Calculated properties

orthorhombic CaMgAl [Imma, orthorhombic] | DFT-r2SCAN | zz component of the Ca electric-field-gradient tensor in its principal axis system: 0.77 ×10²¹ V/m² | EFG asymmetry (Ca): 0.79 | magnitude of e²qQ/h at the Ca site: 0.757 MHz | highest NQR transition frequency for Ca: 0.151 MHz | zz component of the Mg electric-field-gradient tensor in its principal axis system: 0.21 ×10²¹ V/m² | EFG asymmetry (Mg): 0.95
tetragonal TiCrNi₁₄ [P4/mmm, tetragonal] | DFT-r2SCAN | zz component of the Ti electric-field-gradient tensor in its principal axis system: -0.68 ×10²¹ V/m² | EFG asymmetry (Ti): 0.00 | magnitude of e²qQ/h at the Ti site: 4.06 MHz | highest NQR transition frequency for Ti: 0.870 MHz | zz component of the Cr electric-field-gradient tensor in its principal axis system: 0.40 ×10²¹ V/m² | EFG asymmetry (Cr): 0.00
cubic CrAsS [P2₁3, cubic] | DFT-r2SCAN | zz component of the Cr electric-field-gradient tensor in its principal axis system: -0.23 ×10²¹ V/m² | EFG asymmetry (Cr): 0.00 | magnitude of e²qQ/h at the Cr site: 0.837 MHz | highest NQR transition frequency for Cr: 0.419 MHz | zz component of the As electric-field-gradient tensor in its principal axis system: 36.7 ×10²¹ V/m² | EFG asymmetry (As): 0.00
cubic PdCu₄Au [F4̄3m, cubic] | DFT-r2SCAN | zz component of the Pd electric-field-gradient tensor in its principal axis system: 0.00 ×10²¹ V/m² | zz component of the Cu electric-field-gradient tensor in its principal axis system: -0.50 ×10²¹ V/m² | EFG asymmetry (Cu): 0.00 | magnitude of e²qQ/h at the Cu site: 2.68 MHz | highest NQR transition frequency for Cu: 1.34 MHz | zz component of the Au electric-field-gradient tensor in its principal axis system: 0.00 ×10²¹ V/m²
hexagonal Ti₄GaSiN₂ [P6̄m2, hexagonal] | DFT-r2SCAN | zz component of the Ga electric-field-gradient tensor in its principal axis system: -14.4 ×10²¹ V/m² | EFG asymmetry (Ga): 0.00 | magnitude of e²qQ/h at the Ga site: 59.7 MHz | highest NQR transition frequency for Ga: 29.9 MHz | zz component of the Si electric-field-gradient tensor in its principal axis system: -7.79 ×10²¹ V/m² | EFG asymmetry (Si): 0.00
monoclinic HfZrSe₆ [Pm, monoclinic] | r²SCAN+rVV10 | zz component of the Hf electric-field-gradient tensor in its principal axis system: 3.67 ×10²¹ V/m² | EFG asymmetry (Hf): 0.53 | magnitude of e²qQ/h at the Hf site: 299 MHz | highest NQR transition frequency for Hf: 62.2 MHz | zz component of the Zr electric-field-gradient tensor in its principal axis system: 0.85 ×10²¹ V/m² | EFG asymmetry (Zr): 0.45
monoclinic MoNiRu [P2₁/m, monoclinic] | DFT-r2SCAN | zz component of the Mo electric-field-gradient tensor in its principal axis system: 0.32 ×10²¹ V/m² | EFG asymmetry (Mo): 0.24 | magnitude of e²qQ/h at the Mo site: 0.171 MHz | highest NQR transition frequency for Mo: 0.051 MHz | zz component of the Ni electric-field-gradient tensor in its principal axis system: -1.63 ×10²¹ V/m² | EFG asymmetry (Ni): 0.10
V3Pd12Al [P4/mmm] | DFT-r2SCAN | zz component of the Al electric-field-gradient tensor in its principal axis system: 0.04 ×10²¹ V/m²
tumchaite (Na₂ZrSi₄O₁₁·2H₂O) | DFT-r2SCAN | zz component of the Na electric-field-gradient tensor in its principal axis system: 1.05 ×10²¹ V/m² | EFG asymmetry (Na): 0.26 | magnitude of e²qQ/h at the Na site: 2.63 MHz | highest NQR transition frequency for Na: 1.33 MHz | zz component of the Zr electric-field-gradient tensor in its principal axis system: 5.89 ×10²¹ V/m² | EFG asymmetry (Zr): 0.61
Eu2Sc2Ge2O [I4/mmm] | DFT-r2SCAN | zz component of the Eu electric-field-gradient tensor in its principal axis system: 2.44 ×10²¹ V/m² | EFG asymmetry (Eu): 0.00 | magnitude of e²qQ/h at the Eu site: 53.2 MHz | highest NQR transition frequency for Eu: 16.0 MHz | zz component of the Sc electric-field-gradient tensor in its principal axis system: -2.30 ×10²¹ V/m² | EFG asymmetry (Sc): 0.22
cubic Na₃Li₃Cr₂F₁₂ [Ia3̄d, cubic] | r²SCAN+U | zz component of the F electric-field-gradient tensor in its principal axis system: 7.50 ×10²¹ V/m² | EFG asymmetry (F): 0.11
monoclinic C₁₀H₁₀N₄O₂ [C2/c, monoclinic] | r²SCAN+rVV10 | zz component of the O electric-field-gradient tensor in its principal axis system: -16.5 ×10²¹ V/m² | EFG asymmetry (O): 0.15 | magnitude of e²qQ/h at the O site: 10.2 MHz | highest NQR transition frequency for O: 3.05 MHz
cubic Laves phase GdFe₂ | DFT-r2SCAN | zz component of the Gd electric-field-gradient tensor in its principal axis system: 0.00 ×10²¹ V/m² | zz component of the Fe electric-field-gradient tensor in its principal axis system: -6.24 ×10²¹ V/m² | EFG asymmetry (Fe): 0.00
Sc2TiZnO [P4/mmm] | DFT-r2SCAN | zz component of the O electric-field-gradient tensor in its principal axis system: 0.56 ×10²¹ V/m² | EFG asymmetry (O): 0.00 | magnitude of e²qQ/h at the O site: 0.346 MHz | highest NQR transition frequency for O: 0.104 MHz
tetragonal Hf₂NbAg [P4/mmm, tetragonal] | DFT-r2SCAN | zz component of the Hf electric-field-gradient tensor in its principal axis system: 8.57 ×10²¹ V/m² | EFG asymmetry (Hf): 0.00 | magnitude of e²qQ/h at the Hf site: 699 MHz | highest NQR transition frequency for Hf: 150 MHz | zz component of the Nb electric-field-gradient tensor in its principal axis system: 10.7 ×10²¹ V/m² | EFG asymmetry (Nb): 0.00
monoclinic Hf₂Zr₃TaN₆ [C2/m, monoclinic] | DFT-r2SCAN | zz component of the Hf electric-field-gradient tensor in its principal axis system: 1.26 ×10²¹ V/m² | EFG asymmetry (Hf): 0.15 | magnitude of e²qQ/h at the Hf site: 103 MHz | highest NQR transition frequency for Hf: 22.0 MHz | zz component of the Ta electric-field-gradient tensor in its principal axis system: -1.11 ×10²¹ V/m² | EFG asymmetry (Ta): 0.74
cubic Ag₄(SO₄)Te [P2₁3, cubic] | DFT-r2SCAN | zz component of the Te electric-field-gradient tensor in its principal axis system: -13.7 ×10²¹ V/m² | EFG asymmetry (Te): 0.00 | zz component of the S electric-field-gradient tensor in its principal axis system: -0.84 ×10²¹ V/m² | EFG asymmetry (S): 0.00 | magnitude of e²qQ/h at the S site: 1.40 MHz | highest NQR transition frequency for S: 0.702 MHz
Y2NbRu2 [Immm] | DFT-r2SCAN | zz component of the Ru electric-field-gradient tensor in its principal axis system: 7.98 ×10²¹ V/m² | EFG asymmetry (Ru): 0.35 | magnitude of e²qQ/h at the Ru site: 88.7 MHz | highest NQR transition frequency for Ru: 26.0 MHz
monoclinic KLiInF₅ [C2/c, monoclinic] | DFT-r2SCAN | zz component of the K electric-field-gradient tensor in its principal axis system: 3.15 ×10²¹ V/m² | EFG asymmetry (K): 0.15 | magnitude of e²qQ/h at the K site: 4.60 MHz | highest NQR transition frequency for K: 2.31 MHz | zz component of the Li electric-field-gradient tensor in its principal axis system: 0.033 ×10²¹ V/m² | EFG asymmetry (Li): 0.34
monoclinic SrSeS₂ [C2/c, monoclinic] | r²SCAN+rVV10 | zz component of the Sr electric-field-gradient tensor in its principal axis system: -3.94 ×10²¹ V/m² | EFG asymmetry (Sr): 0.00 | magnitude of e²qQ/h at the Sr site: 29.1 MHz | highest NQR transition frequency for Sr: 4.85 MHz | zz component of the Se electric-field-gradient tensor in its principal axis system: -70.9 ×10²¹ V/m² | EFG asymmetry (Se): 0.32
tetragonal Rb₂ZnSnTe₄ [I4̄2m, tetragonal] | r²SCAN+rVV10 | zz component of the Rb electric-field-gradient tensor in its principal axis system: 4.80 ×10²¹ V/m² | EFG asymmetry (Rb): 0.14 | magnitude of e²qQ/h at the Rb site: 15.5 MHz | highest NQR transition frequency for Rb: 7.77 MHz | zz component of the Zn electric-field-gradient tensor in its principal axis system: -0.74 ×10²¹ V/m² | EFG asymmetry (Zn): 0.00
cubic HfIr₇ [Fm3̄m, cubic] | DFT-r2SCAN | zz component of the Hf electric-field-gradient tensor in its principal axis system: 0.00 ×10²¹ V/m²
SrCaMgZn [P4mm] | DFT-r2SCAN | zz component of the Zn electric-field-gradient tensor in its principal axis system: -0.41 ×10²¹ V/m² | EFG asymmetry (Zn): 0.00 | magnitude of e²qQ/h at the Zn site: 1.20 MHz | highest NQR transition frequency for Zn: 0.361 MHz
rhombohedral potassium iodate | DFT-r2SCAN | zz component of the K electric-field-gradient tensor in its principal axis system: 0.25 ×10²¹ V/m² | EFG asymmetry (K): 0.00 | magnitude of e²qQ/h at the K site: 0.358 MHz | highest NQR transition frequency for K: 0.179 MHz | zz component of the I electric-field-gradient tensor in its principal axis system: -52.7 ×10²¹ V/m² | EFG asymmetry (I): 0.00